First-principles data

formula; space group; system; functional; remark; net spin moment [μ_B/atom]; experimental value
Hf3FeIr2; P4/mmm; -; r2SCAN+rVV10; doubtful; 0.29; -
monoclinic Pd3Fe2Co; Cm, no. 8; -; DFT (r2SCAN); -; 1.50; -
tetragonal CoCuO4; I41md, no. 109; -; hybrid DFT (HSE06); -; 0.33; -
Sc3CoAg2; P4/mmm; +2.25% biaxial strain in the (001) plane; LAK; -; 0.09; -
tetragonal KV2S2O; P4/mmm, no. 123; +0.8% (001) biaxial strain; DFT-PBEsol; -; 0.00; -
tetragonal ScPtCo2; P4/mmm, no. 123; up-down-up-down spin configuration; DFT (LDA); -; 0.00; -
Gd2Rh3Al; R-3m; at 5 GPa; DFT (r2SCAN); -; 2.38; -
hcp Ni; P63/mmc; +1.5% shear strain between [0001] and [1-100]; DFT (r2SCAN); -; 0.70; unstrained Ni (fcc, Fm-3m): saturation moment per atom 0.615 μB (ground state)
trigonal disodium hexafluoroiridate; P-31m, no. 162; at 10 gigapascals; rev-vdW-DF2; -; 0.11; -
FeBi2PbO6; R3; -; DFT (r2SCAN); -; 0.32; -
BaCrS2; P4/nmm; -3% biaxial strain in the (001) plane; TM; -; 0.99; -
tetragonal VRu4Ge3; I4/mmm, no. 139; -; DFT (r2SCAN); -; 0.11; -
monoclinic ordered Hf0.5Ti0.5TaO4; P2/m, no. 10; -; vdW-DF2; -; 0.11; -
tetragonal FeCo2Al4; I4/mmm, no. 139; -; vdW-DF; -; 0.03; -
monoclinic Fe5Co2; C2/m, no. 12; uniaxial strain ε = +3% along [010]; mBEEF; -; 2.41; -
HgVS2; Pmc21; spins alternating (100) planes; HSE06+D3(BJ); -; 0.00; -
tetragonal CoPd2Zn; P4mm, no. 99; -; hybrid DFT (HSE06); -; 0.63; -
cubic ordered K0.5Rb0.5UO3; Fm-3m, no. 225; uniaxial strain ε = +3% along [111]; hybrid DFT (HSE06); -; 0.20; -
orthorhombic MoCo5; Cmmm, no. 65; +3% (100) biaxial strain, out-of-plane dimension fixed; DFT (r2SCAN); -; 1.35; -
Ti3Co3Ge2Si; P-62m; -1% uniaxial strain along [11-20]; DFT-PBEsol; -; 0.00; -
D019 MoCo3; -; -; TPSS; -; 0.27; -
monoclinic Pt5Ni7; P2, no. 3; -; EV93; -; 0.55; -
orthorhombic Mn5CoSn6; Immm, no. 71; -; hybrid DFT (HSE06); -; 1.74; -
CrCo2Ge; Fm-3m; -4.5% biaxial strain in the (110) plane; DFT (LDA); -; 0.91; -
MnPd11; Immm; +1.6% biaxial strain in the (001) plane, other dimensions held; DFT-PBEsol; not the ground state; 0.44; -
VFe2Pd6; Fmmm; -1% uniaxial strain along [001]; DFT-PBEsol; doubtful; 0.60; -
monoclinic KTiSe2; C2/c, no. 15; with the lattice vectors of RbTiSe2; LAK; -; 0.25; -
rhombohedral CuMn2IO6; R3, no. 146; -; DFT (r2SCAN); -; 0.80; -
tetragonal Hf2CrNi; P4/mmm, no. 123; with the lattice vectors of Hf2CrPt; DFT (r2SCAN); doubtful; 0.30; -
monoclinic Co2CuAl4; C2/m, no. 12; -; HSE12s; -; 0.45; -
tetragonal Co2VGeSi2; P4/mmm, no. 123; -; DFT (r2SCAN); -; 0.11; -
tetragonal FeCo5Li2; I4/mmm, no. 139; -; MS0; -; 1.36; -